Calculations on the Be_i defect in c-elemental silicon (charge +1, spin 1/2, about D3d symmetry, nucleus: Si with 1 Be at 2.30 Å and 4 Si at 2.35 to 2.43 Å, 2.3 Å from the atom with the most spin, mean of 6 alike) with HSE06 hybrid DFT (remark: the isotropic part lacks core polarization) yield a ²⁹Si isotropic hf coupling (Axx + Ayy + Azz)/3 of 7.93 MHz and a b(²⁹Si) (A∥ = a + 2b) of -1.37 MHz.